Simulation summary

Crystal  Case  Method  Remark  ΔE_bulk of the parent phase relative to the m-phase (P21/c) [meV per cation]
a free-standing (111) film of 5 cation layers cut from cubic (Fm-3m) ZrO2  with 2 × (O replaced by 2 F) on each face per 45 Å² cell  PBEsol on r2SCAN+rVV10 geometries  not checked against measurements  143.3
freestanding (010)-oriented nonpolar Pbcn HfO₂ thin film with a thickness of 6 cation layers  top and bottom surfaces each with 1 H₂O added per 25 Å², Miller indices of the 4.9 × 5.7 × 5.2 Å cell  r2SCAN+rVV10  not checked against measurements  120.4